{"formula": "B(C(F)(C(F)(F)F)C(F)(F)F)2Cl, 100 °C", "xc": "B3LYP-D3(BJ)", "E_saddle (oxide) [eV]": 0.16, "reaction energy ΔE on oxide [eV]": -0.86}
{"formula": "B(C(F)F)Cl₂ at 150 °C", "xc": "PySCF (B3LYP, small basis)", "E_saddle (oxide) [eV]": 0.23, "reaction energy ΔE on oxide [eV]": -0.53, "log10 of the oxide selectivity": -2.79}
{"formula": "N,N,N′,N′,N′′,N′′,1-heptamethylsilanetriamine at 260 °C", "xc": "B3LYP-D3(BJ)", "E_saddle (oxide) [eV]": 0.36, "reaction energy ΔE on oxide [eV]": -0.87}
{"formula": "SiHCl2(NHMe), 150 °C", "xc": "Our DFT code (PBE-D3)", "E_saddle (oxide) [eV]": 0.31, "reaction energy ΔE on oxide [eV]": -0.30, "log10 of the oxide selectivity": -6.23, "decimal logarithm of the fractional coverage on the more slowly coated surface": -4.39}
{"formula": "SiHCl₂(NCCCC) (temp. 150°C)", "xc": "B3LYP-D3(BJ)", "E_saddle (oxide) [eV]": 0.35, "reaction energy ΔE on oxide [eV]": -0.58}
{"formula": "BMeCl(SMe), 200 °C", "xc": "PySCF (B3LYP, small basis)", "E_saddle (oxide) [eV]": 0.53, "reaction energy ΔE on oxide [eV]": -0.57, "log10 of the precursor exposure needed to coat the hole, in Pa·s": 7.44}
{"formula": "SnEt3(NEt2), 120 °C", "xc": "Our DFT code (PBE-D3)", "E_saddle (oxide) [eV]": -0.66, "reaction energy ΔE on oxide [eV]": -0.69, "log10 of the oxide selectivity": 8.91, "log10 of the precursor exposure needed to coat the hole, in Pa·s": 1.49}
{"formula": "N,N,N′,N′-tetramethylsilanediamine at 200 °C", "xc": "Our DFT code (PBE-D3)", "E_saddle (oxide) [eV]": 0.08, "reaction energy ΔE on oxide [eV]": -0.59, "log10 of the oxide selectivity": 5.43, "log10 of the precursor exposure needed to coat the hole, in Pa·s": 3.86}
{"formula": "GeMe2(NH2)2, 120 °C", "xc": "Our DFT code (PBE-D3)", "E_saddle (oxide) [eV]": 0.09, "reaction energy ΔE on oxide [eV]": -0.61, "log10 of the oxide selectivity": 8.38}
{"formula": "BCl3, 200 °C", "xc": "PySCF (B3LYP, small basis)", "E_saddle (oxide) [eV]": 0.41, "reaction energy ΔE on oxide [eV]": -0.56, "log10 of the oxide selectivity": -2.89, "decimal logarithm of the fractional coverage on the more slowly coated surface": -2.41}
{"formula": "SnEt3(NEt2), 300 °C", "xc": "B3LYP-D3(BJ)", "E_saddle (oxide) [eV]": -0.58, "reaction energy ΔE on oxide [eV]": -0.77}
{"formula": "SiMe(C(F)(F)C(F)(F)F)2(N(C)C(C)(C)C), 100 °C", "xc": "B3LYP-D3(BJ)", "E_saddle (oxide) [eV]": 0.34, "reaction energy ΔE on oxide [eV]": -0.85}
{"formula": "Me2BCl at 100 °C", "xc": "B3LYP-D3(BJ)", "E_saddle (oxide) [eV]": 0.26, "reaction energy ΔE on oxide [eV]": -0.49}
{"formula": "HSiF2(NMe2) precursor at a process temperature of 400 °C", "xc": "Our DFT code (PBE-D3)", "E_saddle (oxide) [eV]": 0.16, "reaction energy ΔE on oxide [eV]": -0.54, "log10 of the oxide selectivity": 2.92, "log10 of the precursor exposure needed to coat the hole, in Pa·s": 3.36, "decimal logarithm of the fractional coverage on the more slowly coated surface": -2.44}
{"formula": "GeMe3(NEt2), 100 °C", "xc": "Our DFT code (PBE-D3)", "E_saddle (oxide) [eV]": 0.00, "reaction energy ΔE on oxide [eV]": -0.63, "log10 of the oxide selectivity": 10.7, "log10 of the precursor exposure needed to coat the hole, in Pa·s": 3.68}
{"formula": "B(CH3)Cl2 precursor at a process temperature of 150 °C", "xc": "PySCF (B3LYP, small basis)", "E_saddle (oxide) [eV]": 0.40, "reaction energy ΔE on oxide [eV]": -0.47, "log10 of the oxide selectivity": -2.00, "decimal logarithm of the fractional coverage on the more slowly coated surface": -1.52}
{"formula": "SiMe3(NiPr2), 250 °C", "xc": "B3LYP-D3(BJ)", "E_saddle (oxide) [eV]": 0.37, "reaction energy ΔE on oxide [eV]": -0.97}
{"formula": "tris(dimethylamido)silane (180 °C)", "xc": "PySCF (B3LYP, small basis)", "E_saddle (oxide) [eV]": 0.56, "reaction energy ΔE on oxide [eV]": -0.73, "log10 of the precursor exposure needed to coat the hole, in Pa·s": 9.33, "decimal logarithm of the fractional coverage on the more slowly coated surface": -8.66}
{"formula": "SiEt3(OMe), 120 °C", "xc": "Our DFT code (PBE-D3)", "E_saddle (oxide) [eV]": 0.85, "reaction energy ΔE on oxide [eV]": -0.32, "log10 of the oxide selectivity": 3.55}
{"formula": "SnMe(N1CCC1)3, 200 °C", "xc": "Our DFT code (PBE-D3)", "E_saddle (oxide) [eV]": -0.71, "reaction energy ΔE on oxide [eV]": -0.69, "log10 of the oxide selectivity": 4.71, "log10 of the precursor exposure needed to coat the hole, in Pa·s": 1.55, "decimal logarithm of the fractional coverage on the more slowly coated surface": -0.16}
{"formula": "GeHMe2(NEt2), 120 °C", "xc": "B3LYP-D3(BJ)", "E_saddle (oxide) [eV]": -0.08, "reaction energy ΔE on oxide [eV]": -0.64}
{"formula": "SnMe3(NMe2), 300 °C", "xc": "Our DFT code (PBE-D3)", "E_saddle (oxide) [eV]": -0.62, "reaction energy ΔE on oxide [eV]": -0.68, "log10 of the oxide selectivity": 6.54, "log10 of the precursor exposure needed to coat the hole, in Pa·s": 1.51}
{"formula": "GeMe(OMe)2(NHMe), 200 °C", "xc": "Our DFT code (PBE-D3)", "E_saddle (oxide) [eV]": -0.14, "reaction energy ΔE on oxide [eV]": -0.42, "log10 of the oxide selectivity": 6.08, "log10 of the precursor exposure needed to coat the hole, in Pa·s": 1.78}
{"formula": "SiH₃[N(CC(F)(F)F)₂] molecule (200 °C)", "xc": "Our DFT code (PBE-D3)", "E_saddle (oxide) [eV]": 0.56, "reaction energy ΔE on oxide [eV]": -0.56, "log10 of the oxide selectivity": 0.74, "decimal logarithm of the fractional coverage on the more slowly coated surface": -0.37}